With rev-vdW-DF2, we obtain for solid Sn(C4H10Se)2Cl4 (C4H10Se has SMILES CC[Se]CC) (molecular crystal in the P21/c structure, primitive cell of 2 formula units) an average length of the Sn–Cl bonds of 2.477 Å, an average length of the Sn–Se bonds of 2.748 Å, a shortest non-bonded Cl...H distance between molecules of 2.81 Å, a shortest non-bonded Se...H distance between molecules of 2.94 Å and a minimum intermolecular H–H distance of 2.32 Å. With rev-vdW-DF2, we obtain for solid Sn(Me)Cl3 (molecular crystal, space group Pna21) an average length of the Sn–Cl bonds of 2.363 Å, an average length of the Sn–C bonds of 2.135 Å, a shortest non-bonded Cl...H distance between molecules of 2.86 Å, a shortest non-bonded Cl...C distance between molecules of 3.49 Å, a minimum intermolecular Cl–Cl distance of 3.57 Å and a shortest non-bonded Sn...Cl distance between molecules of 3.55 Å.